Computed values

formula & symmetry & system & theory & remark & result \\
\hline
wurtzite gallium nitride & P6$_{3}$mc & Ga-site Ca (Ca$_\text{Ga}$), charge 0, spin 1/2, about Cs symmetry, nucleus: Ga with 4 N at 1.93 to 1.96 Å, 1.96 Å from the atom with the most spin, mean of 2 alike & HSE06 hybrid DFT & the isotropic part lacks core polarization & principal value of A(⁶⁹Ga) closest to zero -94.3 MHz; gallium-69 hyperfine parameter along the principal axis of second-strongest coupling -97.3 MHz; gallium-69 hyperfine parameter along the principal axis of strongest coupling -99.3 MHz \\
amorphous mixed oxide of indium, gallium and zinc in the atomic proportions 2:3:1 & - & O atom (bonded to 3 In and 1 Ga at 1.90 to 2.38 Å), undefected host, quenched structure no. 5 & HSE06 on r²SCAN geometries & such values missed their lab check; a learned potential made the glass & oxygen-17 quadrupolar coupling C_Q -2.80 MHz \\
the first transition state in the aqueous cleavage of the Si-Ge bond of SiH2(OH)-GeH3 (a cluster model of SiGe) by HF2⁻ with NH4⁺ & - & 3 further explicit waters, etchant at 1 mol/L, its parts already together, associative path; at this point: Si-F forms and 2 H transfers & B3LYP-D4/C-PCM & - & d(Si–Ge) for the bond to the leaving group 2.390 Å; imaginary frequency (absolute value) 189 cm-1; length of the partially formed Si-F bond 2.386 Å; ∠(forming bond, bond to LG) 78 degrees \\
a-InZnO (In:Zn = 5:1) & - & In atom (bonded to 5 O; 3.72 Å from the defect) at interstitial H (charge -1; as a hydroxyl; nearest metals Zn at 2.2 Å, In at 2.3 Å, In at 2.6 Å, In at 2.8 Å and In at 3.4 Å) & LAK on r²SCAN geometries & such values missed their lab check, which had only other elements; a learned potential made the glass; it may ionize in a larger cell; metals trap two of the electrons, and in HSE06 such forms are almost never as stable as charge +1 & ¹¹⁵In quadrupolar coupling constant C_Q 255 MHz \\
α-cristobalite SiO2(101) with 4.9 single silanols per nm² & - & Sb atom (in C6H18BiClSbSi2; bonded to 2 Si and Bi) of the adsorbed product of the step O-BiCl2* + Sb(SiMe3)3 → O-BiCl(Sb(SiMe3)2)* + SiMe3Cl (earlier: BiCl3 binds at O-H and loses Cl as HCl), coverage 0.61 per nm² & HSE06 ΔSCF on r²SCAN+rVV10 geometries & its lab check passed, but had no case like this; its calibration, in a metal, may not carry over; the product may have lower forms; less sure, as electrons probably drifted into a level that the hole pulls down & Sb 3d5/2 core ionization energy (relative to the vacuum level of the surface with no adsorbate, calibrated using one experimental peak) 533.21 eV \\
bare (0001) β-Si$_{3}$N$_{4}$ & - & Si atom (bonded to 2 H and 2 N, and to N of the surface) of intact adsorbed SiH2(NHtBu)2, surface coverage 0.67 nm⁻² & HSE06 ΔSCF on r²SCAN+rVV10 geometries & its lab check passed, but had no case like this; the surface is metastable, as it has a lower form; partly dissociated, with a bond stretched by over 18%; at best metastable, as a reacted form is lower & Si 2p3/2 core ionization energy (relative to the vacuum level of the surface with no adsorbate, calibrated using one experimental peak) 106.75 eV; ΔE$_{B}$(Si 2p3/2) relative to the substrate line -0.07 eV \\
substitutional Br on the Si site 4.6 Å below the Si/Ti-terminated C54-TiSi$_{2}$(131) surface & - & indexed with a < b < c & BEEF-vdW on rescaled rev-vdW-DF2 geometries & the same calculation in rev-vdW-DF2 missed its lab check on pure metals & formation energy of substitutional Br on the Si site relative to HBr(g) − 1/2 H$_{2}$(g) and Si(s) 2.15 eV \\
NiF$_{2}$ (110) surface & - & reaction Ni(NH3)* + 2 F* → Ni vacancy + NiF2(NH3)(g) at a top Ni atom (originally bonded to 5 F), cell area 1.20 nm² & ωB97M-V//r²SCAN+rVV10 & not checked against measurements & energy change on desorption of the etch product 6.10 eV \\
rutile (titanium dioxide) & - & Ti-site Al (Al$_\text{Ti}$), total magnetization (μB): 2 for q = +1, 1 for q = 0 & DD-r²SCAN & the carrier changes its orbital on the way; depends on the cell's size; the host also self-traps holes; from an extrapolated curve; such barriers missed their lab check, and real ones can be far lower & classical barrier for hole capture at charge state 0 (configuration-coordinate diagram) 0.14 eV; nonradiative hole capture barrier in the Marcus approximation, charge state 0 before capture 0.15 eV \\
copper (110) (clean starting surface, added bromine coverage 1.4 nm⁻²) & - & recoil ejection of Br from the surface, 0.72 nm² slab at 0 K, outermost Br launched along the outward normal, 2 bonds to substrate Cu & RPBE on r²SCAN geometries & the same calculation in r2SCAN missed its lab check on differences between elements' cohesive energies & energy cost of removing a neutral bromine atom with all atomic positions fixed 2.84 eV \\
amorphous mixed oxide of indium, gallium and zinc in the atomic proportions 5:1:3 & - & Zn atom (bonded to 3 O; to 4 O without the defect; 1.90 Å from the defect) at an O vacancy with one H 3.8 Å away (charge -1; as H on metal; the missing O was bonded to 1 Ga and 2 Zn; the metals nearest to the vacant site are In at 1.6 Å, In at 1.8 Å, Zn at 1.9 Å, Zn at 3.5 Å and In at 3.6 Å) & r2SCAN meta-GGA & not checked against measurements; a learned potential made the glass; it may ionize in a larger cell; metals trap two of the electrons, and in HSE06 such forms are almost never as stable as charge +1; without the cell's charged background, about 0.2 eV higher per unit of positive charge; with the core hole its sign may differ & Zn 1s XPS binding energy shift (initial-state approximation) referenced to the mean of all Zn sites in the defect-free film 0.46 eV; initial-state chemical shift of the Zn 1s XPS binding energy from the same atom's defect-free value 0.77 eV \\
amorphous-phase La$_{2}$Hf$_{2}$O$_{7}$ & - & one H2O molecule & PBE0-D3(BJ) on r²SCAN+rVV10 geometries & not checked against measurements; a learned potential made the glass; for the intact gas, which may also react with the glass; in some cells a lower site may be missing, or the energy may include a settling of the glass & insertion energy at the most favorable site (from the gas phase, negative when bound, median across 2 cells) -0.70 eV \\
pristine Cu$_{2}$O (111) facet & - & C atom (in C13H17HfO; bonded to 3 C and Hf; one of 2 alike) of reacted Hf(MeCp)2Me(OMe) (split into C13H17HfO (on O) and CH3 (on Cu)), surface coverage 0.81 nm⁻² & PBEsol ΔSCF on r²SCAN+rVV10 geometries & not checked against measurements; another termination may be more stable; the surface is metastable, as it has a lower form; includes a rearrangement of the slab; other products may be lower; less sure, as electrons probably drifted into a level that the hole pulls down & core-level C 1s binding-energy shift (relative to C bonded to 3 C and Hf in gaseous Hf(MeCp)2Me(OMe)) 0.00 eV \\
4H-silicon carbide & - & Ga–S defect pair (Ga$_\text{Si}$–S$_\text{C}$), 4H polytype, charge 0, spin 1/2, on the hexagonal site of C and the hexagonal site of Si, about C1 symmetry, nucleus: Si with 4 C at 1.87 to 1.89 Å, 3.1 Å from the atom with the most spin & r²SCAN on HSE06 geometries & may not be the lowest state of this charge; the cell is far too small for this state; sensitive to the k-mesh; rough, as it's sensitive to the k-mesh; the isotropic part lacks core polarization & isotropic hyperfine constant a(²⁹Si) -34.9 MHz; anisotropic part b of the silicon-29 hyperfine interaction (where A∥ = a + 2b) -1.32 MHz \\
cubic yttrium oxide & Ia$\bar{3}$ & Y-site vanadium, 6-fold O-coordinated Y site, mean distance 2.28 Å, total magnetic moment 2 μB for q = 0 and 3 μB for q = -1 & r2SCAN meta-GGA & such barriers missed their lab check, and real ones can be far lower & E$_{b}$ (Marcus), electron capture, q = 0 0.00 eV \\
fluorinated monoclinic ZrO2(-111), with 18.0 F per nm² & - & reaction Zr(NH2)2* + F* + NH3(g) → Zr(NH2)3* + HF(g) at a top Zr atom (originally bonded to 6 F; already out on the surface, 6.4 Å from its lattice site), in a rebuilt form of the surface, 1.33 nm² cell & ωB97M-V//r²SCAN+rVV10 & not checked against measurements; a state may be metastable; includes a rearrangement of the surface; the surface has many rebuilt forms, and lower ones may exist; the surface is metastable, as it has a lower form & ligand-uptake reaction energy 0.24 eV \\
polar Pca2_1 ZrO$_{2}$(001) slab between the Ti faces of two TiN(111) electrodes shorted together & - & 8 cation planes thick, rock-salt TiN strained to fit the film, abrupt single-domain model, polarization counted from cubic fluorite, with 1/2 H added for each outermost cation at its top interface, at the bottom electrode & PBEsol with a finer k-mesh on r²SCAN+rVV10 geometries & the same calculation in r2SCAN+rVV10 missed its lab check; a band edge is near the Fermi level in r2SCAN+rVV10, so carriers may spill into the film; electrons in the film probably pin an interface's barrier; includes any change in the interface's bonding & electron barrier with polarization pointing away from the electrode minus that with it pointing toward the electrode 0.51 eV \\
N substituting for O near the interface of Al$_{2}$O$_{3}$ on Al$_{0.25}$Ga$_{0.75}$N(0001) & - & amorphous Al$_{2}$O$_{3}$ side of interface 1, 0.7 Å in, Al$_{0.25}$Ga$_{0.75}$N Ga face (0001), bonded to 2 Al + 1 Ga & HSE06 hybrid DFT & one site in one model; shallow levels aren't counted & q(E$_{F}$ = E$_{VBM}$), Al$_{0.25}$Ga$_{0.75}$N 3 e; most stable defect charge when the Fermi energy is at the bottom of the Al$_{0.25}$Ga$_{0.75}$N conduction band -1 e \\
the reaction Ni(iPr-amd)2* → Ni(CH3CH(CH2)NC(CH3)NCH(CH3)CH3)(iPr-amd)* + H* on Al/Ni-terminated NiAl(110) precovered with 2.4 CH3 per nm² & - & 1.64 nm² cell, iPr-amd: N,N'-diisopropylacetamidinate & optB88-vdW//rev-vdW-DF2 & the same calculation in rev-vdW-DF2 missed its lab check on clean surfaces' barriers; DFT didn't follow the whole path & energy barrier for the surface reaction from the adsorbed initial state 1.11 eV \\
RhAl & Pm-3m & Ti on Al's site, rich limits set by the pure elements or spontaneous vacancies, ignoring other compounds & PBEsol on r²SCAN geometries & not checked against measurements & Ti impurity formation energy in the Rh-rich limit, referenced to bulk Ti -1.70 eV; Ti impurity formation energy in the Al-rich limit, referenced to bulk Ti 0.24 eV \\
ruthenium interstitial in amorphous As$_{2}$Se$_{3}$ & - & charge state 0, averaged over the lowest-energy site in each cell & r²SCAN+rVV10 on r²SCAN geometries & not checked against measurements; a learned potential made the glass; the guest binds to a flaw of the glass in some cells & incorporation energy with respect to bulk Ru -0.37 eV; E$_{sol}$ vs. isolated Ru atom -7.04 eV \\
a 4-atom Mg cluster on bare MgO(100) & - & unreacted with the surface & r²SCAN+rVV10 & this method missed its lab check; a larger cell may hold a lower, longer shape & relative energy of the upright or heaped isomer with respect to the flat-lying isomer -0.12 eV \\
P42/nmc tetragonal HfO$_{2}$ containing 3.12% barium and 3.12% molybdenum on the metal sites & - & stress-free, Hf$_{30}$BaMoO$_{64}$ SQS supercell, one configuration & DFT-LDA & the same calculation in r2SCAN+rVV10 missed its lab check; the tetragonal cell is distorted, and is tetragonal only on average; linear only in small fields; functionals disagree widely & orientationally averaged static dielectric constant, clamped cell 74.8; lowest principal low-frequency permittivity at constant strain, electronic plus ionic 21.3; intermediate principal clamped static permittivity ε^S 58.8; largest principal low-frequency dielectric constant, clamped (fixed strain) 144.3 \\
monoclinic hafnium oxide & P2$_{1}$/c & Nb–Si defect pair (Nb$_\text{Hf}$–Si$_\text{Hf}$), total magnetization (μB): 0 for q = +1, 1 for q = 0 & r2SCAN meta-GGA & the host also self-traps holes; such energies were too low in their lab check & vertical emission energy for radiative capture of a hole by the defect in charge state 0 2.59 eV; vertical photoionisation energy for hole release from charge state +1 4.22 eV \\
the reaction CH3C(CH2)N* → CH2C(CH2)N* + H* on Al/Cu-terminated η2-CuAl(001) (axes b < c < a) & - & - & rev-vdW-DF2 & not checked against measurements & energy change of the surface reaction, each species adsorbed on its own 0.20 eV \\
hydroxylated hexagonal-phase La$_{2}$O$_{3}$ (0001) (OH coverage = 10.0 nm⁻²) & - & reaction O-H* + TaCl5 → O-TaCl4* + HCl (first ligand exchange), surface supercell of 1.20 nm² & r²SCAN+rVV10 & - & ΔE$_{ZPE}$ of the overall reaction, from separated reactants to separated products -0.12 eV \\
a-InGaO (In:Ga = 2:1) & - & Ga atom (bonded to 5 O; 3.35 Å from the defect) at an O vacancy (charge +2; the missing O was bonded to 4 In; nearest metals In at 2.1 Å, In at 2.2 Å, In at 2.4 Å, In at 2.7 Å and In at 3.2 Å) & r2SCAN meta-GGA & not checked against measurements; a learned potential made the glass; without the cell's charged background, about 0.2 eV higher per unit of positive charge; with the core hole its sign may differ & Ga 1s XPS binding energy shift (initial-state approximation) referenced to the mean of all Ga sites in the defect-free film 0.10 eV; initial-state chemical shift of the Ga 1s XPS binding energy from the same atom's defect-free value 0.06 eV \\
a-GaZnO (Ga:Zn = 5:1) & - & Ga atom (neighbours O at 1.82, 1.82, 1.82 and 1.91 Å; nearest metal Ga at 3.02 Å), undefected host, quenched structure no. 4 & HSE06 ΔSCF on r²SCAN geometries & not checked against measurements; a learned potential made the glass & Ga 2p chemical shift in binding energy, referenced to the average of all Ga sites in the defect-free film 0.11 eV \\
surface reaction SiF$_{3}$N(CH$_{3}$)$_{2}$_ads → SiF$_{2}$N(CH$_{3}$)$_{2}$_ads + F_ads on NiSi(010) terminated by both Ni and Si atoms (axis convention b < a < c) & - & - & RPBE//rev-vdW-DF2 & the reactant is unbound in this method, so this means little & energy barrier for the surface reaction from the adsorbed initial state 0.59 eV \\
solid Lu(C13H32N3Si2)(hmds)2 (C13H32N3Si2 has SMILES CC(C)N=C([N-]C(C)C)N([Si](C)(C)C)[Si](C)(C)C) & - & molecular crystal, sp. gr. P21/c, Z(primitive) = 4, assumed isotypic with the Ce analogue & rev-vdW-DF2 & - & mass density 1.325 g/cc; unit-cell length along the unique axis 17.458 Å \\
gallium arsenide & F$\bar{4}$3m & Bi_As substitutional defect at a 90° Shockley partial with As core, Burgers vector 1/6⟨112⟩, line along ⟨110⟩, glide plane (111), core structure: glide set, with the double-period reconstruction, one defect per 16.0 Å of line & r2SCAN meta-GGA & not checked against measurements & 0/-2 charge-state transition energy at the dislocation core, referenced to the bulk valence band edge 0.65 eV; -2/-3 charge-state transition energy at the dislocation core, referenced to the bulk valence band edge 0.66 eV \\
zincblende gallium phosphide & F$\bar{4}$3m & Ga-site Pt (Pt$_\text{Ga}$), total magnetization (μB): 1 for q = 0, 0 for q = -1 & r2SCAN meta-GGA & the spin is unsure; this method missed its lab check & trap level E$_{t}$ − E$_{v}$ (-/0) 0.74 eV; trap depth E$_{c}$ − E$_{t}$ (-/0) 1.11 eV \\